Q: What does r²SCAN give for Fe<sub>4</sub>Al(100) surface (I4/m)?
A: The workfunction is 4.15 eV.